Calculated properties

compound & space group & method & C11 [GPa] & C12 [GPa] & C13 [GPa] & C33 [GPa] & C44 [GPa] & C15 [GPa] \\
\hline
Sr2Ca7 & P-31m & r²SCAN & 31.0 & 9.8 & 7.1 & 34.9 & 7.0 & 5.2 \\